DFT results

| formula | method | remark | result |
|---|---|---|---|
| single Cu adatom at an Ta-substituted A-type step of Cu(111), with every second edge atom replaced by Ta | transition-state theory on r2SCAN+rVV10 | this method missed its lab check on barriers; the added element's arrangement is assumed; the prefactor is assumed, and may be tenfold off; only a scale, as the barrier is under 3 kT | exchange-mediated step-descent rate per path, 100 °C 1.4e+11 s⁻¹; exchange-mediated step-descent rate per path, 250 °C 2.9e+11 s⁻¹; exchange-mediated step-descent rate per path, 400 °C 4.5e+11 s⁻¹ |
| single Rh adatom at an Mg-substituted A-type step of Rh(111), with every second edge atom replaced by Mg | transition-state theory on r2SCAN+rVV10 with PBEsol's prefactor | this method missed its lab check on barriers; the adatom is metastable, as it's lower once it enters or rearranges the surface; the program warned about an electronic state; the slab's magnetism may be an artefact; the added element's arrangement is assumed; the prefactor is assumed, and may be tenfold off | exchange-mediated step-descent rate per path, 25 °C 1.7e+09 s⁻¹; exchange-mediated step-descent rate per path, 100 °C 7.2e+09 s⁻¹; exchange-mediated step-descent rate per path, 250 °C 3.7e+10 s⁻¹; exchange-mediated step-descent rate per path, 400 °C 9.4e+10 s⁻¹ |